DFT results

Compound, Symmetry, System, Functional, Result
Fe2O7P2, P21/c, -, r²SCAN+U, heat of formation -2.2 eV per atom
double perovskite LiNd2O6Os, -, T/K = 300, r2SCAN, wavenumber below which modes carry 50% of the heat in a polycrystal with 100 nm grains 61 cm^-1; wavenumber below which modes carry 90% of the heat in a polycrystal with 100 nm grains 149 cm^-1
O6Si2Zr, C2/c, T/K = 600, r2SCAN, median phonon mean free path for heat conduction 14 nm; κ-weighted median phonon speed 3.4 km s⁻¹; thermal-conductivity-weighted median phonon lifetime 4.2 ps
AlBaN7O2Si5, P1, T/K = 300, r2SCAN, phonon thermal conductivity along the a axis 7.9 W/m-K; lattice thermal conductivity κ_l in the b direction 6.6 W/m-K; lattice thermal conductivity κ_l in the c direction 6.4 W/m-K